Simulation summary

amorphous InGaZnO4 of low density (5.24 g/cm³), Zn atom (bonded to 4 O; 3.69 Å from the defect) at an O vacancy (charge +2; the missing O was bonded to 1 In, 2 Ga and 1 Zn; nearest metals Ga at 1.9 Å, Ga at 2.0 Å, Zn at 2.1 Å, In at 2.5 Å and Zn at 3.7 Å) by DFT-r2SCAN (remark: not checked against measurements; a learned potential made the glass; includes a lasting rearrangement of the glass; without the cell's charged background, about 0.2 eV higher per unit of positive charge; with the core hole its sign may differ) -> Zn 1s XPS binding energy shift (initial-state approximation) referenced to the mean of all Zn sites in the defect-free film 0.19 eV, initial-state chemical shift of the Zn 1s XPS binding energy from the same atom's defect-free value 0.57 eV